First-principles data

We ran transition-state theory on rev-vdW-DF2//r²SCAN+rVV10 on the reaction N-H* + Ru(EtCp)2 → N-Ru(EtCp)* + EtCpH (Ru(EtCp)2 = bis(ethylcyclopentadienyl)ruthenium) on amine-functionalized monoclinic HfO2(001) bearing 3.8 bridging NH2 and 3.8 bridging OH groups per square nanometer (supercell area 1.06 nm², p_gas = 10 Pa) (remark: this method missed its lab check on sticking probabilities; crowded by its periodic images; the slab has a lower form; with estimated vibrations) and found that its log10 of the net rate per site in s⁻¹ at 150 °C, for this reaction in the absence of competing ones is -20.9, its log10 of the net rate per site in s⁻¹ at 250 °C, for this reaction in the absence of competing ones is -17.1, its log10 of the net rate per site in s⁻¹ at 350 °C, for this reaction in the absence of competing ones is -14.5 and its log10 of the net rate per site in s⁻¹ at 450 °C, for this reaction in the absence of competing ones is -12.6.

We ran transition-state theory on r²SCAN+rVV10 on the reaction [C4H9S]* + WCl5 → Cl* + [C4H9S]WCl4 at a full inhibitor layer of butanethiol (bound by BuSH → C4H9S* + ½ H2; 6.1 per nm²) on pristine W(110) (supercell area 1.48 nm², p_gas = 10 Pa) (remark: not checked against measurements; a higher saddle may lie on the way; an inhibitor lifts off the surface, over an unknown barrier; from a constrained structure, not a true saddle; includes a rearrangement of the surface; the top may be a constrained point on the way into the layer; with estimated vibrations) and found that its log10 of the back-reaction rate constant in s⁻¹ at 400 °C is 7.6 and its log10 of the reaction probability at 400 °C is -15.8.

When the reaction [C4H9S]* + MoO2Cl2 → Cl* + [C4H9S]MoO2Cl at a full inhibitor layer of butanethiol (bound by BuSH → C4H9S* + ½ H2; 6.5 per nm²), less one molecule per cell, on bare NiAl(110) slab (supercell area 0.92 nm², p_gas = 10 Pa) is calculated with transition-state theory on rev-vdW-DF2//r²SCAN+rVV10 (remark: not checked against measurements; from a constrained structure, not a true saddle; the adsorbed precursor is ionized, so this holds only at about one per cell; the products lie above the transition state; the reference layer relaxed to a lower form; the top may be a constrained point on the way into the layer; with estimated vibrations), the log10 of the net rate per site in s⁻¹ at 250 °C, for this reaction in the absence of competing ones is 2.3, the log10 of the net rate per site in s⁻¹ at 400 °C, for this reaction in the absence of competing ones is 1.6 and the log10 of the net rate per site in s⁻¹ at 550 °C, for this reaction in the absence of competing ones is 1.1.

When the reaction [C5H14NSi]* + MoO2Cl2 → Cl* + [C5H14NSi]MoO2Cl* at a full inhibitor layer of (dimethylamino)trimethylsilane (bound by SiMe3(NMe2) → SiC5H14N* + ½ H2; 1.9 per nm²) on pristine Ir(111) (slab cell with a surface area of 1.59 nm²) is calculated with rev-vdW-DF2//r²SCAN+rVV10 (remark: not checked against measurements; an unconfirmed saddle), the energy of the transition state with respect to the separated reactants is 0.34 eV and the ΔE‡ (from the adsorbed state) is 0.94 eV.

When the reaction Si-H* + HfCl4 → Si-Cl* + HfHCl3 on Si(110) slab with one H adsorbed on each Si atom of the top layer (supercell area 1.25 nm², p_gas = 10 Pa) is calculated with transition-state theory on r²SCAN+rVV10 (remark: this method missed its lab check on sticking probabilities), the log10 of the net rate per site in s⁻¹ at 150 °C, for this reaction in the absence of competing ones is -13.3, the log10 of the net rate per site in s⁻¹ at 250 °C, for this reaction in the absence of competing ones is -10.8, the log10 of the net rate per site in s⁻¹ at 350 °C, for this reaction in the absence of competing ones is -9.1 and the log10 of the net rate per site in s⁻¹ at 450 °C, for this reaction in the absence of competing ones is -7.9.

When the reaction HfCl4 → HfCl3* + Cl* at a full inhibitor layer of diethyl disulfide (bound by Et2S2 → 2 C2H5S*; 2.7 per nm²) on pristine Cu(111) (supercell area 1.48 nm², p_gas = 10 Pa) is calculated with transition-state theory on r²SCAN+rVV10 (remark: not checked against measurements; an unconfirmed saddle; the inhibitors move aside, over an unknown barrier; with estimated vibrations), the log10 of the prefactor of the reaction from the adsorbed state in s⁻¹ at 250 °C is 13.1 and the log10 of the rate constant from the adsorbed state in s⁻¹ at 250 °C is 5.1.

We ran r²SCAN+rVV10 on MoCl5 adsorbed on hexagonal La2O3(0001) surface with a hydroxyl density of 10.0 OH/nm² (slab cell with a surface area of 1.20 nm²) (remark: includes a rearrangement of the surface; the slab has a lower form; the surface has many forms, and lower ones may exist) and found that its shift in the slab cell's dipole moment caused by adsorption (positive end towards vacuum counted as positive) is -1.48 e Å, its ZPVE contribution to the adsorption energy is 0.09 eV and its entropy of adsorption in the harmonic approximation at 250 °C and 1 bar is -210 J/(mol K).

We ran transition-state theory on ωB97M-V//r²SCAN+rVV10 on the reaction Mo(cht)(CO)2* + H2 → MoH(CO)2(cht·H)* (and then MoC9H10O2 leaves to the gas) on AlN(0001), with NH2 on three in four of the top Al atoms and NH3 on the rest, carrying the product of Mo(cht)(CO)3 → Mo(cht)(CO)2* + CO (1.00 nm² cell, gas at 10 Pa) (remark: not checked against measurements; the polar slab has an unscreened field) and found that its log10 of the rate constant from the adsorbed state in s⁻¹ at 250 °C is -6.4.

We ran transition-state theory on r²SCAN+rVV10 on MoO2Cl2 adsorbed on a full inhibitor layer of bis(dimethylamino)dimethylsilane (bound by SiMe2(NMe2)2 → SiC4H12N* + C2H6N*; 1.3 per nm²), less one molecule per cell, on bare TaN(100) (cubic, distorted) (slab cell with a surface area of 1.54 nm²) (remark: not checked against measurements; its electronic state is in doubt; the ideal slab's distortion is peculiar to this cell; with estimated vibrations) and found that its Arrhenius E_des for intact molecular desorption at 400 °C is 6.71 eV, its lg(A/s⁻¹) for desorption of the undissociated molecule, T = 400 °C is 19.8, its base-10 logarithm of the rate constant for desorption of the intact molecule in s⁻¹ at 250 °C is -44.9, its base-10 logarithm of the rate constant for desorption of the intact molecule in s⁻¹ at 400 °C is -30.5 and its base-10 logarithm of the rate constant for desorption of the intact molecule in s⁻¹ at 550 °C is -21.3.

We ran optB88-vdW//r²SCAN+rVV10 on the reaction [C12H28NSi]* + Mo(CO)6 → [C12H28NSi]Mo(CO)5* + CO at a full inhibitor layer of (dimethylamino)dimethyl(octyl)silane (bound by SiMe2(nOct)(NMe2) → SiC12H28N* + ½ H2; 2.6 per nm²) on pristine Mo(110) (slab cell with a surface area of 1.54 nm²) (remark: not checked against measurements) and found that its adsorbed-product state energy with respect to the isolated reactants is -0.01 eV and its overall reaction energy, separated reactants to separated products is 0.24 eV.

When the reaction [C4H9O3P]H* + MoO2Cl2 → [C4H9O3P]MoO2Cl* + HCl at a full inhibitor layer of butylphosphonic acid (bound by BuPO3H2 + OH* → PC4H10O3* + H2O; 1.4 per nm²), less one molecule per cell, on amorphous WO3 with 4.1 OH/nm² (model of the native oxide on W) (slab cell with a surface area of 1.46 nm²) is calculated with r²SCAN+rVV10 (remark: not checked against measurements; a lower path may exist; from a constrained structure, not a true saddle; one patch of a glass that a learned potential made; the products lie above the transition state), the energy of the transition state with respect to the separated reactants is -0.30 eV.

When the reaction [C6H6N]* + Mo(CO)6 → [C6H6N]Mo(CO)5* + CO at a full inhibitor layer of aniline (bound by aniline → C6H6N* + ½ H2; 4.5 per nm²), less one molecule per cell, on bare TiN(100) (1.78 nm² cell, gas at 10 Pa) is calculated with transition-state theory on r²SCAN+rVV10 (remark: not checked against measurements; its electronic state is in doubt; with estimated vibrations), the log10 of the net rate per site in s⁻¹ at 150 °C, for this reaction in the absence of competing ones is -13.0, the log10 of the net rate per site in s⁻¹ at 250 °C, for this reaction in the absence of competing ones is -11.0 and the log10 of the net rate per site in s⁻¹ at 350 °C, for this reaction in the absence of competing ones is -9.7.